Simulation summary

DFT-LDA predicts that KLaTi2O6 (P4/mmm, tetragonal) (-3% biaxial strain parallel to (100)) has an energy relative to the unstrained structure of 31.60 meV atom⁻¹ and an average in-plane stress (tensile positive) of -15.31 GPa.
SevenNet-l3i5 (machine-learned potential) predicts that FeRu (P4/mmm, tetragonal) (uniaxial [100] strain of -1%) has an energy relative to the unstrained structure of 0.845 meV atom⁻¹ and a uniaxial normal stress (compression negative) of -2.363 GPa.
WC predicts that W3MoO12 (Pmm2, orthorhombic) (-0.8% biaxial strain parallel to (001)) has an energy relative to the unstrained structure of 2.434 meV atom⁻¹ and an average in-plane stress (tensile positive) of -3.603 GPa.
PET-MAD-S 1.6 (machine-learned potential) predicts that WMo3N4 (P-3m1) (-2% uniaxial strain along [1-100]) has an energy relative to the unstrained structure of 4.601 meV atom⁻¹ and a uniaxial normal stress (compression negative) of -7.474 GPa.
GGA-PBE predicts that Ni6GeSi (P4/mmm, tetragonal) (-1% biaxial strain parallel to (001)) has an energy relative to the unstrained structure of 2.210 meV atom⁻¹ and an average in-plane stress (tensile positive) of -3.069 GPa.
SevenNet-0 (machine-learned potential) gives AgCu2Sn (Amm2, orthorhombic) (+2% biaxial strain parallel to (100)) an energy relative to the unstrained structure of 2.327 meV atom⁻¹ and an average in-plane stress (tensile positive) of 1.100 GPa.
SevenNet-l3i5 (machine-learned potential) predicts that Li2TaNbO6 (R-3) (-0.8% biaxial strain in the (0001) plane) has an energy relative to the unstrained structure of 1.004 meV atom⁻¹ and an average in-plane stress (tensile positive) of -1.830 GPa.
GGA-PBEsol gives HfSnGe2O8 (I-4, tetragonal) (uniaxial [001] strain of -0.8%) an energy relative to the unstrained structure of 0.549 meV atom⁻¹ and a uniaxial normal stress (compression negative) of -1.857 GPa.